compound  space group  system  theory  remark  result
ZrTiSe4  P2/m  Bi substituting for Se (next to 2 Ti and 1 Zr), 1 in 16  rev-vdW-DF2  -  electronic density of states near the Fermi level (within about 0.4 eV) 0.406 states/eV per atom
ZnMg3Ca2  R-3m  Au substitutional on Zn, site fraction 1/4  DFT (LDA)  doubtful: it includes the strain energy of another functional's geometry  substitutional energy -1.27 eV
BiRaO2I  Cmcm  Te substitutional on I, site fraction 1/8  DFT-r2SCAN  -  substitutional energy 2.37 eV
L12 titanium trialuminide  -  Ir substitutional on Ti, 25% Ir doping  optB88-vdW  -  electronic density of states near the Fermi level (within about 0.4 eV) 0.438 states/eV per atom